First-principles data

[r²SCAN] diffusion of the pair of substitutional Fe and a vacancy on Ti sites along the Σ13 (510)[001] symmetric tilt grain boundary in rock-salt TiN (remark: not checked against measurements): defect segregation energy, E_seg, from the TiN bulk to the boundary (negative for attraction) = -0.86 eV